Computed values

[r²SCAN] ScIn₂Al (P4/mmm): stiffness matrix element C11 = 133 GPa, stiffness matrix element C12 = 42.2 GPa, stiffness matrix element C13 = 43.8 GPa, stiffness matrix element C33 = 132 GPa, stiffness matrix element C44 = 37.5 GPa, stiffness matrix element C66 = 36.8 GPa
[r2SCAN+rVV10] C4H8Br2CdO4Pb2 (P-1): stiffness matrix element C44 = 8.7 GPa, stiffness matrix element C55 = 7.8 GPa, stiffness matrix element C66 = 4.7 GPa, stiffness matrix element C14 = 1.5 GPa, stiffness matrix element C15 = -2.2 GPa, stiffness matrix element C16 = 1.8 GPa
[r2SCAN+rVV10] Y₃MnTe (P2₁/m): stiffness matrix element C44 = 33.8 GPa, stiffness matrix element C55 = 32.1 GPa, stiffness matrix element C66 = 41.5 GPa, stiffness matrix element C15 = 2.4 GPa, stiffness matrix element C25 = 4.2 GPa, stiffness matrix element C35 = -11.4 GPa
[r²SCAN] CaIrInSn (Cmc21): stiffness matrix element C44 = 42.3 GPa, stiffness matrix element C55 = 70.4 GPa, stiffness matrix element C66 = 33.0 GPa
[r²SCAN] Sr₆Ge₅N₂ (Pmmn): stiffness matrix element C11 = 110 GPa, stiffness matrix element C12 = 19.4 GPa, stiffness matrix element C13 = 23.7 GPa, stiffness matrix element C22 = 102 GPa, stiffness matrix element C23 = 27.6 GPa, stiffness matrix element C33 = 86.3 GPa
[r²SCAN] cuprostibite (Cu₂Sb): stiffness matrix element C11 = 153 GPa, stiffness matrix element C12 = 60.2 GPa, stiffness matrix element C13 = 81.6 GPa, stiffness matrix element C33 = 177 GPa, stiffness matrix element C44 = 43.8 GPa, stiffness matrix element C66 = 30.1 GPa
[r²SCAN] Y₄Au₃Ge (Pmm2): stiffness matrix element C11 = 116 GPa, stiffness matrix element C12 = 80.9 GPa, stiffness matrix element C13 = 51.3 GPa, stiffness matrix element C22 = 126 GPa, stiffness matrix element C23 = 74.8 GPa, stiffness matrix element C33 = 143 GPa
[r²SCAN] ScMgGa4 (Immm): stiffness matrix element C11 = 139 GPa, stiffness matrix element C12 = 38.4 GPa, stiffness matrix element C13 = 60.6 GPa, stiffness matrix element C22 = 107 GPa, stiffness matrix element C23 = 43.4 GPa, stiffness matrix element C33 = 145 GPa